DFT results

DFT-LDA predicts that the (001) surface of lautite (CuAsS) [Pnma] (5.4 Å film) (remark: doubtful: it includes the strain energy of another functional's geometry) has a surface energy γ of 1.17 J m-2.
r2SCAN meta-GGA predicts that the (10-10) surface of 4H-Ge [P63/mmc] (13.9 Å film, hydrogen-capped) has a centre-to-centre vertical distance between the film's highest and lowest atoms other than hydrogen of 12.58 Å and a minimum interatomic distance excluding H atoms of 2.436 Å.
DFT (PBE) predicts that the WC-type niobium mononitride (11-20) surface (8.9 Å film) has a ⟨d_NN⟩ of 2.155 Å, a vertical distance between the film's topmost and bottommost nuclei of 7.201 Å and a shortest interatomic distance of 2.055 Å.
DFT (PBE) predicts that Ga4Se3S3 [P1] has a mean atomic volume of 24.3 Å³ per atom.
SevenNet-0 (machine-learned potential) gives LiO4Cl [Cmcm] an E_form of -0.58 eV/atom. Experimentally, LiO4Cl (orthorhombic, Pnma) has a formation enthalpy of -384 kJ/mol (298 K).
PET-OMat-S+D3(BJ) (machine-learned potential) gives SnPtS4 [P2/m] an incompressibility of 48 GPa.
r2SCAN meta-GGA gives N(O) (next to 6 Mg) in Mg3ZnO4 [R-3m] (1 in 36) (remark: doubtful: it includes the strain energy of another functional's geometry) a substitution energy of 6.01 eV.
PBE+D3(BJ) gives SnZnSe2 [R3m] a direction-averaged hole mass m_h (harmonic mean) of 0.346 mₑ.
PBE+D3(BJ) predicts that a two-dimensional crystal of Hf3S4Se2 [C2/m] (2 layers) has an IP of 5.81 eV.
DFT (PBE) predicts that the ZnSiSb2 (11-20) surface [P3m1] (6.5 Å film) has a work function of 4.84 eV.
r2SCAN meta-GGA predicts that the tetragonal zirconium oxide (100) surface (7.2 Å film) (remark: doubtful: it includes the strain energy of another functional's geometry) has a surface energy γ of 1.22 J m-2. When ZrO2 (tetragonal, P42/nmc) is measured, the mean surface energy is 0.9 J/m² (nanostructure, surface enthalpy, nanocrystalline samples, area from XRD crystallite size, oxide melt solution calorimetry).
AM05 gives a neutral Ca interstitial in CaI2 [Pnnm] (24-atom cell, Ca-rich) a defect formation enthalpy ΔH_f of 1.24 eV.
PET-OMat-S (machine-learned potential) gives the HfTiSi4 (110) surface [F222] (6.4 Å film) a surface energy γ of 1.95 J m-2.
DFT-LDA gives CdHgZr2S6 [R32] an electron effective mass m* of 0.38 mₑ.
DFT-LDA predicts that YAg4In [F-43m] has a N(E) within ~0.4 eV of E_F of 0.146 states/eV per atom.
PET-OMat-S (machine-learned potential) predicts that InAl2As2P [P3m1] has an E_form of -0.39 eV/atom.
PET-OMat-S (machine-learned potential) predicts that the Heusler TiCo2Sn (110) surface [Fm-3m] (8.5 Å film) has a surface energy γ of 1.54 J m-2.
PBE+D3(BJ) predicts that a two-dimensional crystal of bismuth(III) telluride [R-3m] (1 layer) has an IP of 5.34 eV. Experimentally, Bi2Te3 (R-3m) has an ionisation energy of 5.3 eV (photoemission threshold).
HSE06@PBE predicts that the (10-10) surface of LiBaBi [P-62m] (7.3 Å film) has a calculated direct band gap of 0.881 eV.
r2SCAN meta-GGA predicts that V(Si) (q = 0) (next to 4 Si, 3 Ti and 1 Zr) in ZrTi3Si8 [Amm2] (36-atom cell) has a N(E) within ~0.4 eV of E_F of 0.281 states/eV per atom.
DFT-LDA gives the Ga2PSb (11-20) surface [R3m] (4.0 Å film) a surface energy γ of 0.56 J m-2.
MACE-MPA-0 (machine-learned potential) gives the (110) face of tetrataenite (NiFe) (5.2 Å film) a surface energy γ of 2.39 J m-2.
WC predicts that a two-dimensional crystal of antimony tritelluride [R-3m] (2 layers) has an IP of 4.72 eV.
DFT (PBE) predicts that a (010) film of Ta2O5 (about 13 Å thick, with Se for the outermost O) has a N(E) within ~0.2 eV of E_F of 0.376 states/eV per atom.